DFT results

Task: estimate the PBEsol result for Ni2CuAl5 (R3m).
Answer: incompressibility 116 GPa

Q: What does SevenNet-l3i5 (machine-learned potential) give for monoclinic Ga8Al2N4As3P3 (Pm, no. 6)?
A: The incompressibility is 88 GPa.

Q: What does PBEsol give for tetragonal Hf5VRu4 (P4/mmm, no. 123) (remark: not the ground state; doubtful)?
A: The incompressibility is 195 GPa.

Q: What does PBEsol give for hexagonal Zn2WMoN4 (P-6m2, no. 187)?
A: The incompressibility is 281 GPa.

Q: What does rVV10 give for AlGaSe2 (Cm) (remark: doubtful: it relaxed to a cell whose proportions differ from the given one's by over 8%)?
A: The incompressibility is 31 GPa.

Q: What does r²SCAN+rVV10 give for NiO (I4/mmm)?
A: The incompressibility is 224 GPa.
When NiO (Fm-3m) is measured, the bulk modulus is 191 GPa.

Q: What does PBEsol give for ZrVO4 (C2/m)?
A: The incompressibility is 146 GPa.

Q: What does PBEsol give for tetragonal Na2AgPO4 (I-42m, no. 121)?
A: The incompressibility is 67 GPa.

Task: estimate the rVV10 result for tetragonal TiNbSe (P4/nmm, no. 129).
Answer: incompressibility 67 GPa

Task: estimate the LC-ωPBE result for SrPbZr3O8 (Cm).
Answer: incompressibility 102 GPa

Task: estimate the PET-OMat-S (machine-learned potential) result for monoclinic PdNi4 (C2/m, no. 12).
Answer: incompressibility 193 GPa

Q: What does MACE-MPA-0 (machine-learned potential) give for MnFe2PtNi4 (Amm2)?
A: The incompressibility is 179 GPa.

Q: What does PET-OMat-S (machine-learned potential) give for tetragonal Ni3AuZn2 (P4/mmm, no. 123)?
A: The incompressibility is 153 GPa.

Task: estimate the HSEsol result for Y4BSe2S (Cmmm).
Answer: incompressibility 88 GPa

Q: What does PET-OMat-S (machine-learned potential) give for rhombohedral Hf8Al3GaN4 (R-3m, no. 166)?
A: The incompressibility is 145 GPa.

Q: What does PET-MAD-S 1.6 (machine-learned potential) give for tetragonal TaRh2Zn (I4/mmm, no. 139)?
A: The incompressibility is 237 GPa.